In2AlSb3 in I-4m2, (100) surface, 9.1 Å film
functional: rSCAN
remark: doubtful: it includes the strain energy of another functional's geometry
surface energy σ: 0.49 J/m²

Ni<sub>2</sub>GeSi in #11, (010) surface plane, film 3.4 angstroms in thickness
functional: r2SCAN meta-GGA
work function φ: 4.69 eV

AuGe<sub>2</sub> in #225, (311) surface plane, film 9.3 angstroms in thickness
functional: DFT (PBE)
work function φ: 4.43 eV

MoAs in I41md, P substituting for As, under +0.5% of biaxial strain in the (001) plane, 25% P
functional: DFT (PBE)
DOS near E<sub>F</sub> (about ±0.4 eV): 0.662 states/eV per atom

HgCdSTe in #160, (11-20) surface plane, film 8.9 angstroms in thickness
functional: PBE+D4
calculated VBM–CBM gap: 1.12 eV

α2-trititanium aluminide, (0001) surface plane, film 4.6 angstroms in thickness
functional: DFT (PBEsol)
work function φ: 4.27 eV

Fe2SeTe in P4/nmm, sheet, 3 layers
functional: PBE+D3(BJ)
remark: doubtful
work function φ: 4.19 eV

Ge<sub>2</sub>N<sub>2</sub>O in #36, (010) surface plane, film 8.8 angstroms in thickness
functional: DFT (PBEsol)
E<sub>vac</sub> − E<sub>VBM</sub>: 6.63 eV